Calculated properties

Calculations on an isolated slab with 8 metal-atom layers built from bulk antipolar Pbca HfO₂ in the (010) orientation (orientation given in the axes of a 10.0 × 5.2 × 5.0 Å cell, both faces clean) with r2SCAN+rVV10 (remark: not checked against measurements) yield an average bond length of 2-fold coordinated surface O of 1.95 Å, a mean Bader charge of 2-coordinate oxygen at the surface of -1.21 e, an average bond length of 3-fold coordinated surface O of 2.08 Å, a mean Bader charge of 3-coordinate oxygen at the surface of -1.32 e, an average bond length of 4-fold coordinated surface O of 2.25 Å and a mean Bader charge of 4-coordinate oxygen at the surface of -1.37 e.
Calculations on a free-standing (011) film of 5 cation layers cut from polar orthorhombic (Pca21) Hf0.5Zr0.5O2 (polar axis c, Hf and Zr in alternate planes, bare) with r2SCAN+rVV10 (remark: not checked against measurements; it may have no barrier to the lower form; only metastable) yield a mean cation–O bond length for 2-coordinate O on the positively polarized surface of 2.01 Å, an average Bader charge of O_2c on the P+ surface of -1.28 e, a mean cation–O bond length for 3-coordinate O on the positively polarized surface of 2.15 Å and an average Bader charge of O_3c on the P+ surface of -1.32 e.
With r2SCAN+rVV10, we obtain for a free-standing ZrO₂ slab (parent phase: polar orthorhombic Pca21, orientation: (001), cation layers: 6) (c as polar axis, positive polar surface functionalized with NH₂⁻ and negative one with H⁺, areal density 1 per 27 Å² each) (remark: not checked against measurements) an average bond length d_avg of O coordinated to 2 metal atoms at the surface with negative polarization charge of 2.01 Å, an average Bader charge of O bonded to 2 cations at the negative polar face of -1.24 e, an average bond length d_avg of O coordinated to 3 metal atoms at the surface with negative polarization charge of 2.18 Å, an average Bader charge of O bonded to 3 cations at the negative polar face of -1.35 e, a mean bond distance to the cations for 2-coordinate OH on the negatively polarised face of 2.19 Å and a mean q_Bader of OH bound to 2 cations (P− surface) of -0.68 e.